According to HSE06-D3(BJ)//r²SCAN+rVV10 with a CCSD(T) cluster correction, the etch step (*O)2SiF2 + CHF3(g) → (*O)SiF3 + *OCHF2 (CHF3 breaking the Si-O back bond; once the site has reacted with 1 HF) on a-SiO2 with 4.1 F atoms/nm² (at the Si that starts bonded to F at 1.56, F at 1.57, O at 1.60 and O at 1.60 Å, whose 1.60 Å bond breaks, 1.45 nm² cell) (remark: not checked against measurements; one patch of a glass that a learned potential made; one site of one small amorphous model; the surface is metastable, as it has a lower form) has an adsorption energy before reaction (negative if bound) of -0.29 eV and a reaction energy (from the separated reactants to the product) of -0.32 eV.